Calculated properties

According to HSE06+D3, Hf₂S₃Se (space group Pm) ((100) biaxial strain, ε = -0.75%) has a calculated Eg of 1.43 eV.